{"compound": "ZrRhCuIn(1 1 0) slab", "space_group": "F-43m, #216", "system": "6.8 Å thick", "method": "WC", "remark": "doubtful: it includes the strain energy of another functional's geometry", "γ_surf [J m⁻²]": 1.74}
{"compound": "In2CrTeO8(0 1 0) slab", "space_group": "Cmmm, #65", "system": "6.9 Å thick", "method": "DFT (r2SCAN)", "average nearest-neighbor distance ⟨d_NN⟩ [angstrom]": 1.955, "slab thickness between the outermost nuclei [angstrom]": 6.173, "minimum interatomic distance [angstrom]": 1.881}
{"compound": "Ca2N2S", "space_group": "C2/c", "method": "DFT (r2SCAN)", "electronic DOS in a window of about ±0.2 eV centered on the Fermi energy [states/eV per atom]": 0.476}
{"compound": "HfWSi", "space_group": "Pnma", "system": "In substituting for Si, 1 in 8", "method": "DFT (r2SCAN)", "electronic DOS in a window of about ±0.4 eV centered on the Fermi energy [states/eV per atom]": 0.338}
{"compound": "D022 TaNi3", "method": "hybrid DFT (HSE06)", "electronic DOS in a window of about ±0.2 eV centered on the Fermi energy [states/eV per atom]": 0.262, "average band velocity magnitude at E_F [10⁵ m/s]": 6.298}
{"compound": "Nb8As3P5", "space_group": "Amm2", "system": "neutral P vacancy (site 1 of 4), 32-atom cell", "method": "OFR2", "theoretical E_gap (HOMO-LUMO) [eV]": 0.000}
{"compound": "Ba2SnTe3(11-20) slab", "space_group": "P-3m1, #164", "system": "4.8 Å thick", "method": "DFT (PBEsol)", "E_vac − E_CBM [eV]": 2.30}
{"compound": "Mg2WMoO6", "space_group": "R3", "system": "Zn substituting for Mg (site 1 of 2), 1 in 8", "method": "optB88-vdW+U", "electronic DOS in a window of about ±0.4 eV centered on the Fermi energy [states/eV per atom]": 0.335, "spin polarisation near the Fermi level [%]": -77.29, "total spin moment per cell [μB]": 7.973, "largest local spin magnetic moment μ_spin [μB]": 2.502}